The reaction CoCp2 → Co(C5H5)* + C5H5* (CoCp2 = bis(cyclopentadienyl)cobalt) at a full inhibitor layer of acetylacetone (enol) (bound by Hacac → C5H7O2* + ½ H2; 2.7 per nm²) on clean (111) facet of Cu (lateral cell area: 1.48 nm²) was studied in optB88-vdW//r2SCAN+rVV10 (remark: not checked against measurements; a spectator ligand has slipped on or left its metal; from a constrained structure, not a true saddle; the inhibitors move aside, over an unknown barrier), where its transition-state energy (relative to the separated reactants) equals 0.98 eV, its activation barrier (from the adsorbed state) equals 1.89 eV and its shift of the transition-state energy by the inhibitor (inhibited less uninhibited surface, each at its best site) equals 0.36 eV. The reaction O-H* + MoO2Cl2 → O-MoO2Cl* + HCl at a full inhibitor layer of pivalic acid (bound by tBuCOOH + OH* → C5H9O2* + H2O; 3.6 per nm²) on amorphous Al2O3 with 7.2 OH/nm² (lateral cell area: 1.11 nm²) was studied in HSE06-D3(BJ)//r2SCAN+rVV10 (remark: not checked against measurements; a higher saddle may lie on the way; from a constrained structure, not a true saddle; one patch of a glass that a learned potential made; the slab has a lower form; the true top may be higher), where its transition-state energy (relative to the separated reactants) equals 2.40 eV and its activation barrier (from the adsorbed state) equals 2.79 eV. The reaction [C4H9O3P]H* + Hf(MeCp)2Me(OMe) → [C4H9O3P]Hf(MeCp)2(OMe)* + CH4 (Hf(MeCp)2Me(OMe) = methoxo(methyl)bis(methylcyclopentadienyl)hafnium) at a full inhibitor layer of butylphosphonic acid (bound by BuPO3H2 + OH* → PC4H10O3* + H2O; 3.4 per nm²), less one molecule per cell, on amorphous SiO2 with 4.1 OH per nm² (1.45 nm² cell) was studied in optB88-vdW//r2SCAN+rVV10 (remark: not checked against measurements; from a constrained structure, not a true saddle; one patch of a glass that a learned potential made; the slab has a lower form; the true top may be higher), where its transition-state energy (relative to the separated reactants) equals -0.60 eV and its activation barrier (from the adsorbed state) equals 0.68 eV. Within HSE06-D3(BJ)//r2SCAN+rVV10, the reaction [C4H10O3P]* + Ru(tmm)(CO)3 → [C4H10O3P]Ru(tmm)(CO)2* + CO (Ru(tmm)(CO)3 = tricarbonyl(trimethylenemethane)ruthenium) at a full inhibitor layer of butylphosphonic acid (bound by BuPO3H2 + OH* → PC4H10O3* + H2O; 3.3 per nm²), less one molecule per cell, on amorphous HfO2 with 6.7 OH/nm² (lateral cell area: 1.19 nm²) (remark: not checked against measurements; an unconfirmed saddle; one patch of a glass that a learned potential made) is found to have a transition-state energy (relative to the separated reactants) of 0.97 eV and an activation barrier (from the adsorbed state) of 1.83 eV.